potassium bismuth oxide K3BiO4 (space group P-1), (100) slab, 12.1 Å thick film | HSE06 | ionisation energy: 5.39 eV